- Co₂Rh (P-3m1, no. 164), double counting: fixed, kelvin: 600: PBEsol+DMFT at 600 K with a fixed double counting magnetic ions' share of the states at the poorer edge of the gap by DMFT, taken as 0 if there is no gap or a wide band sets it 0.00 %